Computed values

Compound  Symmetry  System  Theory  Remark  Result
FePt2Ni  P4/mmm  +1.5% biaxial (001) strain at constant perpendicular cell length  rMS-RPBEl  -  calculated band-gap energy 0.00 eV
Sr2PbH8  C2/m  -  OFR2  doubtful: it includes the strain energy of another functional's geometry  ΔHf -0.03 eV/atom